Calculated properties

Crystal & Case & Method & Remark & ¹⁷O QCC (C_Q) [MHz] \\
\hline
amorphous InGaZnO4 of low density (5.53 g/cm³) & O atom (bonded to 2 In, 1 Ga and 1 Zn; 3.13 Å from the defect) at an O vacancy holding one H (charge +1; as H on metal; the missing O was bonded to 2 In and 1 Zn; nearest metals In at 1.9 Å, In at 2.0 Å, In at 3.2 Å, Zn at 3.4 Å and In at 3.4 Å) & LAK on r2SCAN geometries & such values missed their lab check; a learned potential made the glass; includes a lasting rearrangement of the glass & -2.67 \\